Simulation summary

crystal, space group, functional, remark, formation energy referenced to the Cmmm phases of Al4PtNi and Al4CoNi [meV/atom]
Al8CoPtNi2, C2/m, HSE06, doubtful: the cell and its end members may not have kept one structure, 21.78